Calculated properties

YAtBr2 [C2/m]
functional: r2SCAN+rVV10
electron mass (at 4° from [10−1]): 2.2 m_e
electron mass (across that direction): 0.69 m_e

Tl2TiBr2Cl4 [C2/m]
functional: r2SCAN+rVV10
electron mass (at 2° from the normal to the bc plane): 1.4 m_e
electron mass (along b): 2.9 m_e
electron mass (at 2° from c): 2.9 m_e

Dy3GaS6 [Cmc21]
functional: r²SCAN
electron mass (along a): 0.60 m_e
electron mass (along b): 0.96 m_e
electron mass (along c): 1.0 m_e

Sr2BiInTe5 [Cmc21]
functional: r2SCAN+rVV10
electron mass (along a): 0.14 m_e
electron mass (along c): 0.24 m_e
electron mass (along b): 0.53 m_e